Calculated properties

According to B2GP-PLYP-D3(BJ)//ωB97X-D3(BJ), dissociative electron capture by gaseous HOF to give OF⁻ and atomic hydrogen (remark: not checked against measurements) has a thermochemical threshold E_th(0 K) of 1.89 eV.

According to r²SCAN+rVV10, the etch step (*O)3Si(OH) + HF(g) + NH3(g) → (*O)3SiF + H2O(g) + NH3(g) (HF replacing OH, with NH3 as the proton's relay) on amorphous SiO2 (4.1 OH/nm²) (Si site with initial Si–O bond lengths of 1.60, 1.63, 1.64 and 1.64 Å, cell area 1.45 nm²) (remark: not checked against measurements; one patch of a glass that a learned potential made; one site of one small amorphous model; the surface is metastable, as it has a lower form) has a total co-adsorption energy of the two molecules in the initial state, negative for binding of -1.83 eV, an overall reaction energy, separated reactants to separated products of -0.27 eV, an energy of the adsorbed product state with respect to the separated reactants of -1.21 eV and an energy to desorb both gaseous products of 0.94 eV.

According to r²SCAN on HSE06 geometries, a divacancy (V2) (V_Si–V_Si) in elemental silicon-I (charge -1, spin 1/2, about Cs symmetry, nucleus: Si with 4 Si at 2.35 to 2.37 Å, 8.86 Å from the atom with the most spin, mean of 2 alike) (remark: the ground state is unsure; may not be the lowest state of this charge; may be spin-contaminated; not the lowest state that a search found) has a net spin within the atom's Voronoi cell of -0.028 electrons.

According to HSE06 on r²SCAN geometries, an interstitial Au solute atom in amorphous Si:H with c_H = 10 at.% (net charge 0, mean of the cells) (remark: not checked against measurements; a learned potential made the glass; charge or spin leaves the guest in some cells; a saddle is unconfirmed; an electronic state is unsure; a lower path may be missing) has an activation barrier for moving 10 Å from the ground-state site of 1.77 eV.

At the DFT (r2SCAN) level, Re at the coincidence-site interface formed by Mo(110) and 3C-SiC(111) with Si termination (1 solute per 0.84 nm², 6:5 surface unit cell match, twist angle 19.5°, SiC strain 2.3% and 0.2%) (remark: this method missed its lab check; an idealized interface, with no sites tried inside the SiC; includes a transfer of charge that parted faces wouldn't have) shows a change in ideal work of separation per segregant atom, Rice-Wang thermodynamic model, segregant on the SiC fracture surface (negative if embrittling) of 2.04 eV and a change in work of separation per unit area, solute on the SiC fracture surface of 0.39 J/m2.

At the r²SCAN+rVV10//rev-vdW-DF2 level, RuH(PF3)2 adsorbed on Ru(0001) (remark: the same calculation in rev-vdW-DF2 missed its lab check; a bond is so stretched that an adsorbate may be little more than its pieces; a ligand is bound by another atom than usual; some starts fell apart, so it may be short-lived) shows a formation energy (reference phases: Ru(s), HF(g), PH3(g), H2(g)) of -5.87 eV.

At the DFT (r2SCAN) level, an O atom (neighbours Ga at 1.86 Å (which has 4 O), In at 2.18 Å (6 O), In at 2.18 Å (6 O)) in amorphous In-Ga-Zn oxide (In:Ga:Zn = 4:2:3) (defect-free, quenched sample 5) (remark: not checked against measurements; a learned potential made the glass) shows a ΔE_B(O 1s, initial state) with respect to the pristine-film O average of 0.32 eV.

At the DFT (r2SCAN) level, an H atom (neighbours Zn at 1.69 Å (which has 3 O), In at 2.21 Å (5 O); nearest O at 2.69 and 2.71 Å) at an O vacancy holding one H (charge 0; as H on metal; the missing O was bonded to 1 In, 1 Ga and 1 Zn; nearest metals Zn at 1.8 Å, In at 2.4 Å, Ga at 2.8 Å, In at 3.2 Å and Zn at 3.4 Å) in amorphous InGaZnO4 of low density (5.53 g/cm³) (remark: not checked against measurements; a learned potential made the glass; it may ionize in a larger cell; this form is never the stable one in HSE06) shows an isotropic hyperfine coupling a_iso(¹H) of 31.8 MHz, a ¹H hyperfine coupling tensor principal component (smallest in magnitude) of 29.9 MHz, a ¹H A-tensor principal value (middle by absolute value) of 30.4 MHz and a largest-magnitude eigenvalue of the ¹H hyperfine matrix of 35.0 MHz.

According to DFT (r2SCAN), an interstitial Mo atom in wurtzite gallium mononitride [P63mc, no. 186] (lowest-energy configuration for each charge state) (remark: not checked against measurements) has a relaxation volume in charge state +1 with the Fermi level at the valence band maximum of 18.8 Å3, a V_rel (q = +1, E_F = CBM) of 24.5 Å3, a dE_f/dε_∥ ((001) biaxial strain, tension positive, charge state +1, E_F = E_VBM) of -427 meV/% and a strain derivative of the defect formation energy under uniaxial tension along [100], charge state +1, Fermi level at the VBM of -144 meV/%.

At the DFT (r2SCAN) level, an O atom (neighbours Ga at 1.84 Å (which has 3 O), Ga at 1.88 Å (4 O), In at 2.10 Å (5 O); 3.09 Å from the defect) at an O vacancy (charge +1; the missing O was bonded to 3 Ga; nearest metals Ga at 1.8 Å, Ga at 2.5 Å, Ga at 2.7 Å, In at 3.0 Å and Ga at 3.3 Å) in amorphous In-Ga-O with In:Ga = 1:1 (remark: a learned potential made the glass; it may ionize in a larger cell; this form is never the stable one in HSE06) shows a local s spin magnetization inside the PAW sphere of 0.009 electrons and a spin-up minus spin-down p occupancy of the atom's PAW sphere of 0.032 electrons.

According to hybrid DFT (HSE06), As replacing Se in 2H-molybdenum(IV) selenide (remark: may be too deep; not checked against measurements) has a (0/−) acceptor level above the valence band of 0.17 eV and a (0/−) acceptor level below the conduction band of 1.24 eV.

At the PBE0-D3(BJ) level, gaseous MoO2Cl2(NMe3) shows a coordination bond length Mo-O, central atom to ligand of 1.673 angstrom, a shortest centre–ligand Mo–Cl bond length of 2.284 angstrom, a longest molybdenum-chlorine distance from centre to ligand of 2.326 angstrom, a coordination bond length Mo-N, central atom to ligand of 2.369 angstrom, an IAO charge on the central Mo of 1.58 e and a net Bader charge on the Mo center of 2.52 e.